Calculated properties

Task: estimate the DFT (LDA) result for the Ni-Cu-Zn compound Ni$_{2}$CuZn [Fm-3m, #225].
Answer: electronic density of states near the Fermi level (within about 0.2 eV) 0.266 states/eV per atom and average Fermi velocity 6.284 10⁵ m/s

Q: What does vdW-DF-cx give for the niobium silicide Nb$_{2}$Si [I4/mcm, #140]?
A: The electronic density of states near the Fermi level (within about 0.2 eV) is 0.697 states/eV per atom.

Q: What does WC give for the Sr-Pb-Bi compound SrPbBi$_{2}$ [P4/mmm, #123]?
A: The electronic density of states near the Fermi level (within about 0.2 eV) is 0.600 states/eV per atom and the average Fermi velocity is 6.750 10⁵ m/s.

Task: estimate the DFT (r2SCAN) result for GaB$_{2}$As$_{2}$Sb [Imm2, #44] ((100)-plane biaxial strain: +1%, cell clamped out of plane).
Answer: electronic density of states near the Fermi level (within about 0.2 eV) 0.084 states/eV per atom, strain energy per atom 2.860 meV atom⁻¹ and ⟨σ$_{∥}$⟩ (tension positive) 2.481 GPa